First-principles data

Compound & Symmetry & Case & Functional & Result \\
\hline
zinc-blende BeS & F-43m & - & a thermal average over PBEsol's bands (fitted to HSE06's) & electron conductivity mass m*c from the HSE06 band structure 0.366 m_0 \\
B20 ruthenium monosilicide & - & - & a thermal average over PBEsol's bands (fitted to HSE06's, with spin-orbit coupling) & electron conductivity mass m*c from the HSE06 band structure 2.054 m_0 \\
NaSe2Tb & R-3m & - & a thermal average over PBEsol's bands (fitted to HSE06's) & electron conductivity mass m*c from the HSE06 band structure 0.486 m_0 \\
bismuth scandate & R3c & - & a thermal average over PBEsol's bands (fitted to HSE06's, with spin-orbit coupling) & electron conductivity mass m*c from the HSE06 band structure 0.849 m_0 \\
orthorhombic Sr2Si & Pnma & carriers: both & a thermal average over PBEsol's bands (fitted to HSE06's) & electron conductivity mass m*c from the HSE06 band structure 0.278 m_0 \\
BeMgSe2 & I-42d & - & a thermal average over PBEsol's bands (fitted to HSE06's) & electron conductivity mass m*c from the HSE06 band structure 0.389 m_0 \\
As3Be2Ge2P & C2 & - & a thermal average over PBEsol's bands (fitted to HSE06's, with spin-orbit coupling) & electron conductivity mass m*c from the HSE06 band structure 0.397 m_0; valence-band conductivity effective mass based on HSE06 bands 0.336 m_0 \\
Ca3O4Sr & Cmmm & carriers: electrons & a thermal average over PBEsol's bands (fitted to HSE06's) & electron conductivity mass m*c from the HSE06 band structure 0.598 m_0 \\
KMgP & P4/nmm & - & a thermal average over PBEsol's bands (fitted to HSE06's) & electron conductivity mass m*c from the HSE06 band structure 0.237 m_0 \\
tungstenite (tungsten disulfide) & P63/mmc & carriers: both & a thermal average over PBEsol's bands (fitted to HSE06's, with spin-orbit coupling) & electron conductivity mass m*c from the HSE06 band structure 0.564 m_0 \\
CaGa2P2 & P63/mmc & - & a thermal average over PBEsol's bands (fitted to HSE06's) & electron conductivity mass m*c from the HSE06 band structure 0.313 m_0; valence-band conductivity effective mass based on HSE06 bands 0.206 m_0 \\
defect chalcopyrite CdIn2Te4 & I-4 & - & a thermal average over PBEsol's bands (fitted to HSE06's, with spin-orbit coupling) & electron conductivity mass m*c from the HSE06 band structure 0.146 m_0 \\